At the r2SCAN level, orthorhombic ordered Zr₀.₅Ti₀.₅Mo₇ (space group Cmmm) shows a spectral reflectance R(λ) at 450 nm of 59 %, a spectral reflectance R(λ) at 550 nm of 60 %, a spectral reflectance R(λ) at 633 nm of 62 % and a spectral reflectance R(λ) at 650 nm of 62 %.

According to r2SCAN, rhombohedral SrNi₂In intermetallic (space group R3m) has a spectral reflectance R(λ) at 450 nm of 49 %, a spectral reflectance R(λ) at 550 nm of 55 %, a spectral reflectance R(λ) at 633 nm of 61 % and a spectral reflectance R(λ) at 650 nm of 61 %.

At the r2SCAN level, tetragonal BaPdIn₃ intermetallic (space group I4mm) shows a spectral reflectance R(λ) at 450 nm of 45 %, a spectral reflectance R(λ) at 550 nm of 58 %, a spectral reflectance R(λ) at 633 nm of 69 % and a spectral reflectance R(λ) at 650 nm of 69 %.

According to r2SCAN, cubic Fe₂TaGe (iron tantalum germanide) (space group Fm3̄m) has a spectral reflectance R(λ) at 450 nm of 47 %, a spectral reflectance R(λ) at 550 nm of 49 %, a spectral reflectance R(λ) at 633 nm of 49 % and a spectral reflectance R(λ) at 650 nm of 49 %.

At the r2SCAN level, Ir4Zn (space group I4/m) shows a spectral reflectance R(λ) at 450 nm of 72 %, a spectral reflectance R(λ) at 550 nm of 70 %, a spectral reflectance R(λ) at 633 nm of 70 % and a spectral reflectance R(λ) at 650 nm of 70 %.

At the r2SCAN level, hexagonal Y₃RhAu₂Zn₃ intermetallic (space group P6̄2m) shows a spectral reflectance R(λ) at 450 nm of 56 %, a spectral reflectance R(λ) at 550 nm of 46 %, a spectral reflectance R(λ) at 633 nm of 61 % and a spectral reflectance R(λ) at 650 nm of 62 %.

At the r2SCAN level, tetragonal Sr₂ZnIn₄Ga₃ intermetallic (space group P4̄m2) shows a spectral reflectance R(λ) at 450 nm of 62 %, a spectral reflectance R(λ) at 550 nm of 61 %, a spectral reflectance R(λ) at 633 nm of 60 % and a spectral reflectance R(λ) at 650 nm of 60 %.

At the r2SCAN level, orthorhombic Y₄Pt₃Sn intermetallic (space group Pmm2) shows a spectral reflectance R(λ) at 450 nm of 46 %, a spectral reflectance R(λ) at 550 nm of 45 %, a spectral reflectance R(λ) at 633 nm of 49 % and a spectral reflectance R(λ) at 650 nm of 51 %.